Compound	Symmetry	System	Theory	Result
RhGeO4	Cmmm, orthorhombic	-1% uniaxial deformation along [010]	DFT-LDA	density of states within about 0.2 eV of the Fermi level 0.464 states/eV per atom; energy relative to the unstrained cell 1.707 meV/atom; uniaxial stress, positive in tension -5.835 GPa
Au3Ag4	Immm	+3.6% uniaxial strain along [010]	r2SCAN meta-GGA	density of states within about 0.2 eV of the Fermi level 0.234 states/eV per atom; energy relative to the unstrained cell 4.130 meV/atom; uniaxial stress, positive in tension 2.184 GPa
MgSc2C	R-3m, rhombohedral	-	optB86b-vdW	density of states within about 0.2 eV of the Fermi level 0.778 states/eV per atom; mean Fermi velocity 2.544 10⁵ m/s
FeCo2Sn4	I4/mmm, tetragonal	-	r2SCAN meta-GGA	density of states within about 0.2 eV of the Fermi level 0.594 states/eV per atom; spin polarisation near the Fermi level -28.79 %; largest spin moment on one atom 2.239 μB
NbAuAl	I4mm, tetragonal	-	WC	density of states within about 0.2 eV of the Fermi level 0.573 states/eV per atom; mean Fermi velocity 3.827 10⁵ m/s
Cu3Ni	I4/mmm, tetragonal	-	WC	density of states within about 0.2 eV of the Fermi level 0.454 states/eV per atom; mean Fermi velocity 5.469 10⁵ m/s
Co3Si	P63/mmc	+1.2% uniaxial strain along [0001]	HISS	density of states within about 0.2 eV of the Fermi level 0.439 states/eV per atom; energy relative to the unstrained cell 2.174 meV/atom; uniaxial stress, positive in tension 6.082 GPa
In5NAs3Sb	R3m, rhombohedral	-	r2SCAN meta-GGA	density of states within about 0.2 eV of the Fermi level 0.084 states/eV per atom
Au3AgZn2	P4/mmm, tetragonal	lattice parameters set to Au3AgCu2 values	AM05	density of states within about 0.2 eV of the Fermi level 0.295 states/eV per atom
Nb2MoRu4Ag	P4/mmm	-	DFT (PBEsol)	density of states within about 0.2 eV of the Fermi level 0.803 states/eV per atom; shear modulus (Hill average) 66.06 GPa; Young's modulus (Hill average) 182.1 GPa; elastic constant C11 350.8 GPa; elastic constant C12 156.2 GPa; elastic constant C13 237.2 GPa
Au6LiAg	Cmmm, orthorhombic	-0.75% uniaxial deformation along [010]	HSE06 hybrid DFT	density of states within about 0.2 eV of the Fermi level 0.237 states/eV per atom; energy relative to the unstrained cell 0.115 meV/atom; uniaxial stress, positive in tension -0.387 GPa
CaRu2GeAs	I4mm, tetragonal	biaxially strained by +1% in the (100) plane, cell otherwise fixed	r2SCAN+SOC	density of states within about 0.2 eV of the Fermi level 0.516 states/eV per atom; energy relative to the unstrained cell 2.780 meV/atom; mean in-plane stress, positive in tension 2.409 GPa
Ca2Rh3As	R-3m, rhombohedral	-	WC	density of states within about 0.2 eV of the Fermi level 0.535 states/eV per atom
LaPt2Al	R-3m	-	WC+SOC	density of states within about 0.2 eV of the Fermi level 0.518 states/eV per atom; mean Fermi velocity 4.999 10⁵ m/s
YNi2Al	P4/mmm, tetragonal	-	HSEsol+SOC	density of states within about 0.2 eV of the Fermi level 0.421 states/eV per atom; mean Fermi velocity 6.064 10⁵ m/s
CV2	P-3m1	-2.4% uniaxial strain along [11-20]	HSE06 hybrid DFT	density of states within about 0.2 eV of the Fermi level 0.223 states/eV per atom; energy relative to the unstrained cell 5.035 meV/atom; uniaxial stress, positive in tension -8.543 GPa